compound; symmetry; method; result; observed
TlI-type SnS; -; r²SCAN+rVV10; "density ρ 5.25 g/cm³; energy above the lowest-energy combination of other phases 23 meV atom⁻¹; cohesive energy (E_coh) 3.77 eV atom⁻¹"; SnS (Pnma): density 5.08 g/cm³ (288 to 298 K), cohesive energy 682 kJ/mol (heats of formation)
Sn₃As₂Te; P-3m1; r²SCAN+rVV10; "density ρ 6.79 g/cm³; energy above the lowest-energy combination of other phases 37 meV atom⁻¹; cohesive energy (E_coh) 3.29 eV atom⁻¹; N(E_F) 0.53 per eV per atom"; -
Ti₂C; Fd-3m; r²SCAN; "density ρ 4.47 g/cm³; energy above the lowest-energy combination of other phases 5 meV atom⁻¹; cohesive energy (E_coh) 6.41 eV atom⁻¹; N(E_F) 0.38 per eV per atom"; -
LiBa2Mg2Ga5N8; P2/m; r²SCAN; "density ρ 5.61 g/cm³; energy above the lowest-energy combination of other phases 21 meV atom⁻¹; cohesive energy (E_coh) 4.14 eV atom⁻¹"; -